Computed values

crystal  symmetry  method  formation energy [eV/atom]
SrMgZn  P4/nmm  r2SCAN  -0.17